DFT results

Within r2SCAN+rVV10, Lu3In3SnTe7 (space group R3) is found to have a total magnetic moment per atom of 0.00 μB/atom. Within r2SCAN+rVV10, rubidium dibromoiodate (RbIBr2) (space group P21/m, #11) is found to have a total magnetic moment per atom of 0.00 μB/atom. Within DFT-HSE06, Na2TiMoO6 (space group P-1, #2) is found to have a total magnetic moment per atom of 0.00 μB/atom. Within r2SCAN+D4, CuNbCl6 (space group Cm, #8) is found to have a total magnetic moment per atom of 0.00 μB/atom. Within DFT-r2SCAN, La4N3 (space group Pm-3m, #221) is found to have a total magnetic moment per atom of 0.00 μB/atom. CaCuN (space group P4/mmm, #123) was studied in DFT-r2SCAN, where its total magnetic moment per atom equals 0.00 μB/atom. K2Au3BH4 (space group P3, #143) was studied in r2SCAN+rVV10, where its total magnetic moment per atom equals 0.00 μB/atom. Ba2Ag3Ge5 (space group P-4m2, #115) was studied in DFT-PBE, where its total magnetic moment per atom equals 0.00 μB/atom. Zn4TeCl6 (space group P63mc, #186) was studied in r2SCAN+rVV10, where its total magnetic moment per atom equals 0.00 μB/atom. Li3AgCr2O8 (space group C2/m) was studied in DFT-r2SCAN, where its total magnetic moment per atom equals 0.00 μB/atom. Within DFT-r2SCAN, CaNbO3 (space group Imma, #74) is found to have a total magnetic moment per atom of 0.00 μB/atom. Within DFT-r2SCAN, Li4WO5 (space group I4, #79) is found to have a total magnetic moment per atom of 0.00 μB/atom. NaBaOsH7 (space group C2221, #20) was studied in DFT-r2SCAN, where its total magnetic moment per atom equals 0.00 μB/atom. MgGa3N3 (space group P3m1) was studied in DFT-HSE06, where its total magnetic moment per atom equals 0.00 μB/atom. Within r2SCAN+rVV10, CsAsSe2 (space group P21/c, #14) is found to have a total magnetic moment per atom of 0.00 μB/atom. K2PdP2 (space group Cmcm, #63) was studied in r2SCAN+rVV10, where its total magnetic moment per atom equals 0.13 μB/atom.